Compound  Space group  System  Theory  Remark  Result
Ti3TaIn2  P4/mmm  at a pressure of 10 GPa  DFT-r2SCAN  without LO-TO splitting  highest Γ-point phonon frequency 274 cm⁻¹
CuNiSn4  R-3m  -  PET-OMat-S (machine-learned potential)  -  elastic stiffness c44 28.12 GPa; ν_VRH 0.366; speed of sound (longitudinal, polycrystalline) 3.595 km s⁻¹; transverse acoustic velocity vT in polycrystalline form 1.652 km s⁻¹; Debye characteristic temperature from elastic data 198.3 K
Ti4CN3  P2/m  -  DFT-r2SCAN  -  λ 0.629; conduction-electron mean free path at 300 K 4.789 nm
Na2Cu2SnTe4  C2/m  -  DFT-PBEsol  -  Debye characteristic temperature from elastic data 170.2 K
GeSiC2  P-4m2  +1.2% biaxial strain in the (001) plane  PBE0  -  calculated energy gap 3.3 eV
Cr2Sn  I4/mmm  -  PET-OMat-S (machine-learned potential)  -  lowest optical phonon frequency at Γ (imaginary shown as negative) 160.6 cm⁻¹
Pb2GeSSe2  Imm2  -  DFT-r2SCAN  -  heat of formation -0.5 eV atom⁻¹
Ag3In3TeSe5  Cm  -  optB88-vdW  -  calculated energy gap 0.0 eV
BaAlSnH  P3m1  -  DFT (LDA)  -  mh* (harmonic average over directions) 0.263 m_e
Zr3Rh  Pm-3n  -  SevenNet-0 (machine-learned potential)  -  bulk modulus 119 GPa
MgCd2CuO4  R3m  -  PET-OMat-S (machine-learned potential)  -  elastic stiffness c44 14.44 GPa; ν_VRH 0.404; speed of sound (longitudinal, polycrystalline) 4.827 km s⁻¹; transverse acoustic velocity vT in polycrystalline form 1.940 km s⁻¹; Debye characteristic temperature from elastic data 268.9 K
PbZn3Se3Te  R3m  -  DFT-r2SCAN  doubtful: the gap is so narrow that the bands may be inverted  mh* (harmonic average over directions) 0.319 m_e